Simulation summary

1. alpha-quartz GeO2 (P3121), Y on Ge's site, charge 0, spin 1/2, about C1 symmetry, nucleus: Ge with 4 O at 1.70 to 1.77 Å, 4.03 Å from the atom with the most spin: r²SCAN on HSE06 geometries (remark: a lower, rearranged state exists) e²qQ/h of ⁷³Ge 29.6 MHz, ∫(ρ↑ − ρ↓) dV over the atom's Voronoi cell -0.001 electrons
2. germanium dangling bond with three silicon neighbors near the interface between SiO2 and relaxed Si0.75Ge0.25(001), 0.5 Å into the Si0.75Ge0.25 from interface 2, total charge 0, reaction: Ge-H → bare Ge + H in a nearby bond: r²SCAN + transition-state theory with a kT/h prefactor (remark: one path at one site in one model; more than one step, with one saddle converged; the same calculation in HSE06 missed its lab check) base-10 logarithm of the zero-point-corrected forward rate in s⁻¹ at 125 °C -14.6, base-10 logarithm of the zero-point-corrected forward rate in s⁻¹ at 400 °C -3.2
3. amorphous Ga2O3, O atom (neighbours Ga at 1.75 Å (which has 3 O), Ga at 1.81 Å (4 O); 2.66 Å from the defect) at an O vacancy (charge +2; the missing O was bonded to 3 Ga; nearest metals Ga at 2.4 Å, Ga at 2.5 Å, Ga at 2.7 Å, Ga at 3.1 Å and Ga at 3.7 Å): LAK ΔSCF on r²SCAN geometries (remark: not checked against measurements; a learned potential made the glass; includes a lasting rearrangement of the glass; without the cell's charged background, about 0.2 eV higher per unit of positive charge) O 1s core-level shift (CLS) from the mean O binding energy in the pristine film -0.60 eV
4. amorphous In-Ga oxide (In:Ga = 1:5), O atom (bonded to 3 Ga at 1.83 to 1.91 Å) (the lower in coupling of 2 such), defect-free, quenched sample 7: DFT (r2SCAN) (remark: such values missed their lab check; a learned potential made the glass) ¹⁷O quadrupolar coupling constant C_Q 4.59 MHz, EFG asymmetry parameter η 0.52
5. short-circuited Mo(110)/Hf0.5Zr0.5O2(001)/Mo(110) capacitor with a polar Pca2_1 film, 8 cation planes thick, ordered alloy, bcc Mo strained to fit the film, single domain, polarization counted from cubic fluorite, with Sn in place of all the outermost cations at its top interface, polarized toward the top interface, planes counted from the interface that the polarization points away from: r²SCAN+rVV10 (remark: not checked against measurements; an interface reacted) avg. cation Bader charge, cation plane no. 1 2.45 e, avg. cation Bader charge, cation plane no. 2 2.67 e, avg. cation Bader charge, cation plane no. 3 2.67 e, avg. cation Bader charge, cation plane no. 4 2.67 e, avg. cation Bader charge, cation plane no. 5 2.67 e, avg. cation Bader charge, cation plane no. 6 2.67 e
6. diamond(100)-(2×1), with one H on each dimer atom, after adsorbing 2.0 O per nm², removal of one surface atom as CO(g), periodic surface cell, 1.01 nm² in area: RPBE//r²SCAN+rVV10 (remark: not checked against measurements; a rebuilt layer, which a real surface needn't reach; an upper bound) energy cost of removal at the easiest site found, with any ligands abstracted from the surface 2.59 eV
7. reaction Cu(dmap)* + H* → Cu* + Hdmap* on Al/Cu-terminated η2-CuAl(001) (axes b < c < a), Hdmap: 1-dimethylamino-2-propanol, dmap: 1-dimethylamino-2-propoxide: r²SCAN+rVV10//rev-vdW-DF2 (remark: this method puts whole depositions too far uphill) reaction energy E_rxn, non-interacting separate adsorbates 1.30 eV
8. amorphous multicomponent oxide with In, Ga and Zn cations in a mole ratio of 2:1:2, Ga atom (bonded to 4 O at 1.79 to 1.94 Å), no defects, quench #7: HSE06 on r²SCAN geometries (remark: such values missed their lab check; a learned potential made the glass) ⁷¹Ga quadrupole coupling constant (C_Q) 34.0 MHz
9. the reaction CH3OH* → CH3O* + H* on Ir(111) precovered with 7.8 CO per nm², 1.03 nm² cell: harmonic transition-state theory on RPBE//rev-vdW-DF2 (remark: the layer rearranges into a higher form than its reference, and a lower one may exist; the reactant is unbound in this method, so this means little) 200 °C forward rate constant, log10(k/s⁻¹) 5.1, 300 °C forward rate constant, log10(k/s⁻¹) 6.4, 400 °C forward rate constant, log10(k/s⁻¹) 7.4
10. Co (Fm-3m), (132) surface, unreconstructed, vicinal to (111): r²SCAN+rVV10 on rescaled PBEsol geometries (remark: not checked against measurements) electron work function 4.58 eV; vs measured: Co (fcc, Fm-3m): work function 5 eV
11. cubic ZnS (F-43m) doped with I on 6.25% of the S sites (1.6×10²¹ cm⁻³), periodic neutral impurities, r2SCAN lattice of the undoped host, spin-orbit coupling neglected: TASK on r²SCAN geometries (remark: the same calculation in HSE06 missed its lab check) rigid-band blue shift of the absorption edge of the undoped host at the same electron density 1.102 eV, electron optical mass (pristine host, rigid-band model, same carrier concentration) 0.498 m_0, rigid-band unscreened plasma energy of the pristine host at equal electron density 2.10 eV
12. aluminum–gadolinium co-doped tetragonal Hf0.5Zr0.5O2 (P42/nmc), on 6.25% and 6.25% of cation sites respectively, with 3.12% of O sites vacant as compensation, no applied stress, one SQS realization with cell contents Hf14Zr14Al2Gd2O62: HSE06 on r²SCAN+rVV10 geometries (remark: not checked against measurements; the tetragonal cell is distorted, and is tetragonal only on average; 4f levels left out) ΔE_HOMO relative to the polar Pca2_1 phase, aligned at the anions 0.04 eV, CBM relative to the polar Pca21 phase's CBM, anion-aligned 0.53 eV
13. copper at the Σ19 (331)[1-10] symmetric tilt grain boundary in fcc aluminum, interstitial solute, N/A = 1.15 nm⁻²: LAK + Landauer transport (remark: the same calculation in r2SCAN missed its lab check on pure metals' clean boundaries; may not be converged) increase in resistance-area product over the clean boundary 0.022 fΩ m², Sharvin-corrected specific resistance 0.404 fΩ m², mean electron reflectance 35.2 %, specific Landauer conductance (per unit area) 0.8719 ×10¹⁵ S/m²
14. cubic RuTi (Pm-3m, cubic), vacancy-mediated Au diffusion, replacing titanium, with a titanium-site vacancy as its partner: optB86b-vdW on r²SCAN geometries (remark: not checked against measurements; an upper bound; activation energies built on it missed their lab check) 3D migration barrier 2.52 eV, maximum saddle-point energy of the dopant-moving jumps, with the lowest dopant–vacancy pair as zero 2.52 eV
15. a (100) superlattice of anatase TiO2 and HfO2, 3 and 1 cation planes in turn, stress-free, space group P21/m, the ideal anatase cell's axes, single domain at 0 K and fixed strain: r²SCAN+rVV10 with PBEsol's Born charges and ε∞ (remark: this method missed its lab check) finite-field dielectric constant along the stacking direction between ±1 MV/cm 80.3, out-of-plane ΔP at E = 1 MV/cm 7.02 μC/cm², dielectric energy density under a field of 1 MV/cm applied normal to the layers 3.33 J/cm³
16. monoclinic zirconia, interstitial Si (Si_i), each chemical potential set to the energy per atom of the pure element: hybrid DFT (HSE06) (remark: a lower state may be missing; not checked against measurements) defect formation enthalpy with the Fermi energy at midgap -0.45 eV
17. hydroxylated rutile SnO2(110) with terminal OH groups at 4.7 per nm² and bridging OH groups at 4.7 per nm², surface O atom (bonded to 2 Sn, and to Ga of the adsorbate; 0.7 Å below the adsorbate-free surface's top heavy atom) beside the adsorbed product of the step O-H* + GaMe3 → O-GaMe2* + CH4, adsorption density 0.78 nm⁻²: PBEsol ΔSCF on r²SCAN+rVV10 geometries (remark: its lab check passed, but had no case like this; the product may have lower forms) O 1s binding energy (referenced to the vacuum level of the adsorbate-free surface, calibrated to one measured line) 536.01 eV, O 1s binding energy shift relative to the substrate peak 0.07 eV
18. Si–Ge bond oxidation by aqueous H2O2/HCl in the Si(GeH3)2(OH)-GeH3 cluster model of SiGe, extra explicit H2O: 3, etchant: 1 M and preassociated, oxidation: multistep: PBE0-D3(BJ)/SMD//B3LYP-D4 (remark: this method missed its lab check; a structure keeps a stray imaginary mode; ωB97M-V's barriers for Ge and SiGe are far above those from measured etch rates) overall free-energy barrier ΔG‡ (25 °C, largest climb from the reactants or any earlier minimum) 103.0 kJ mol⁻¹, log10 of the pseudo-first-order Eyring rate constant per bond in s⁻¹ at 25 °C and 1 mol/L preassociated etchant -5.2
19. HZO (Cmmm, orthorhombic), interstitial Ag (Ag_i): DFT (r2SCAN) (remark: this charge state isn't settled) Bader charge on Ag for defect charge state q = -4 -0.34 e, Bader charge on Ag for defect charge state q = -5 -0.42 e
20. P on Ti's site in amorphous TiSi, mean over sites: DFT (r2SCAN) (remark: not checked against measurements; a learned potential made the glass) substitutional formation energy referenced to bulk P and bulk Ti 1.27 eV
21. cubic nickel monoaluminide (Pm-3m, cubic), random substitution of aluminum by silicon, concentration 50% on the aluminum sublattice, 25.0 per 100 sites overall: DFT (PBEsol) density of states at the Fermi level 0.26 states/(eV atom)
22. ferroelectric lithium tantalate (R3c, rhombohedral), Pt replacing Li (Pt_Li): DD-RSH-CAM (remark: spin-orbit coupling matters here, and is left out; less sure for a partly filled d or f shell; an unsure finite-size correction; a charge may not be stable; the carriers may be the host's own) (6+/5+) transition level above the valence band 1.21 eV, (6+/5+) transition level below the conduction band 5.33 eV
23. gas-phase proton-transfer reaction SiBr(OH)3 + H2O → Si(OH)4 + HBr: PW6B95-D3(BJ)//ωB97X-D3(BJ) (remark: the same calculation in ωB97M-V missed its lab check on activation energies) enthalpic barrier at 298 K from infinitely separated reactants along the singlet reaction path 42.2 kJ mol⁻¹
24. zincblende boron nitride, Ti replacing B (Ti_B), most favourable atomic arrangement for each defect charge: DFT (r2SCAN) (remark: not checked against measurements) (+/0) donor level above the valence band 2.89 eV, pressure coefficient of the (+1/0) transition level relative to the valence band maximum 5 meV/GPa, ∂(E_CBM − ε(+1/0))/∂P -1 meV/GPa